Calculated properties

According to LAK, lanthanum nickel dicarbide [Amm2] (r2SCAN structure, axes a < b < c) has a mean Fermi velocity of 3.49 ×10⁵ m/s. According to DFT (PBEsol), D0a MoNi$_3$ (r2SCAN structure, axes a < c < b) has a mean Fermi velocity of 3.04 ×10⁵ m/s.